According to PBE, a two-dimensional crystal of NbBiS2Se2 (biaxially strained in plane by +4.5%) has a total energy per atom referenced to zero strain of 30.88 meV atom⁻¹ and an average in-plane stress σ2D (+ tensile, − compressive) of 2.212 N/m.
According to SevenNet-l3i5 (machine-learned potential), intermetallic Fe2Ni5 [C2/m, #12] ((001) in-plane biaxial strain of +3%) has a total energy per atom referenced to zero strain of 9.469 meV atom⁻¹ and a mean biaxial stress (tension positive) of 4.322 GPa.
At the PBE+D3(BJ) level, Bi2SbTe3 [P3m1] (+1.2% uniaxial strain along [1-100]) shows a total energy per atom referenced to zero strain of 0.712 meV atom⁻¹ and a uniaxial normal stress (compression negative) of 0.588 GPa.
According to PBE, Ga3AlP3As [Cm] (+2.4% biaxial strain in the (001) plane, other dimensions held) has a total energy per atom referenced to zero strain of 11.98 meV atom⁻¹ and a mean biaxial stress (tension positive) of 3.662 GPa.
According to PET-MAD-S 1.6 (machine-learned potential), Zn3Rb2GeAs4 [C222, #21] ((001) in-plane biaxial strain of +2%) has a total energy per atom referenced to zero strain of 3.111 meV atom⁻¹ and a mean biaxial stress (tension positive) of 0.944 GPa.
At the optB88-vdW level, TiZrS2Se2 [P3m1, #156] ((0001) in-plane biaxial strain of -3%) shows a total energy per atom referenced to zero strain of 16.77 meV atom⁻¹ and a mean biaxial stress (tension positive) of -3.967 GPa.
According to PBEsol, ZnCd2S2Se [I-4m2, #119] ((001) in-plane biaxial strain of +1%) has a total energy per atom referenced to zero strain of 0.678 meV atom⁻¹ and a mean biaxial stress (tension positive) of 0.543 GPa.
At the GFN1-xTB (tight binding) level, SnSiGe2 [P3m1, #156] (-3% [1-100] uniaxial strain) shows a total energy per atom referenced to zero strain of 5.243 meV atom⁻¹ and a uniaxial normal stress (compression negative) of -2.168 GPa.
At the PBE+D3(BJ) level, Au ((001) in-plane biaxial strain of -2.25%) (remark: doubtful) shows a total energy per atom referenced to zero strain of 4.458 meV atom⁻¹.
According to PET-OMAD-S+D3(BJ) (machine-learned potential), Ge5SiN8 [R-3m] (-1.2% uniaxial strain along [1-100]) has a total energy per atom referenced to zero strain of 2.036 meV atom⁻¹ and a uniaxial normal stress (compression negative) of -5.484 GPa.
According to PBEsol+D3, InGaTe2 (indium gallium telluride) [P-6m2, #187] ((0001) in-plane biaxial strain of +1.6%) has a total energy per atom referenced to zero strain of 3.699 meV atom⁻¹ and a mean biaxial stress (tension positive) of 1.036 GPa.
At the MACE-MPA-0 (machine-learned potential) level, AlBN2 [P3m1, #156] ((0001) in-plane biaxial strain of -2.4%) shows a total energy per atom referenced to zero strain of 16.34 meV atom⁻¹ and a mean biaxial stress (tension positive) of -13.66 GPa.
At the PET-MAD-S 1.6 (machine-learned potential) level, AlGa3P4 (aluminum gallium phosphide) [P-43m, #215] ((001) in-plane biaxial strain of +1.2%) shows a total energy per atom referenced to zero strain of 2.203 meV atom⁻¹ and a mean biaxial stress (tension positive) of 1.445 GPa.
At the PET-OMAD-S (machine-learned potential) level, MgZn5O6 (magnesium zinc oxide) [P31m, #157] ((10-10) in-plane biaxial strain of -1%) shows a total energy per atom referenced to zero strain of 1.301 meV atom⁻¹ and a mean biaxial stress (tension positive) of -1.710 GPa.
According to r2SCAN, Ti2IrNiSi2 (titanium iridium nickel silicide) [P2_1/m, #11] (-0.75% [001] uniaxial strain) has a total energy per atom referenced to zero strain of 0.701 meV atom⁻¹ and a uniaxial normal stress (compression negative) of -1.887 GPa.
At the Tersoff (force field) level, 19H-SiC [P3m1] (+4.5% uniaxial strain along [0001], other dimensions held) shows a total energy per atom referenced to zero strain of 33.57 meV atom⁻¹ and a uniaxial normal stress (compression negative) of 22.80 GPa.